Computed values

DFT (PBE) predicts that WMoIrPt (#25) (uniaxial strain ε = +2% along [001]) (remark: doubtful) has a strain energy Es of 8.439 meV/atom.

DFT (PBEsol) gives Sn2GeSiN4 (Cm) a cell volume per atom of 13 Å^3/atom.